Calculated properties

Crystal & System & Functional & Remark & Strain energy of the glass (at the transition state of migration) [eV] \\
\hline
an extra Cd atom in amorphous InGaZnO4 & charge +2, mean over cells & DFT-r2SCAN & a learned potential made the glass & 3.03 \\